formula, case, theory, remark, thermodynamic transition level ε(+4/+3) relative to the valence band maximum of amorphous InGaZnO4 [eV]
N on O's site with added F near the interface of amorphous SiO2 on amorphous InGaZnO4 (model 2), 6.4 Å into the amorphous InGaZnO4 from interface 1, HISS, one site in one model; a nearby site is lower; a lower state of another sort isn't counted; includes a wider rearrangement of the stack; an unsure charge correction; the same calculation in HSE06 missed its lab check, 1.59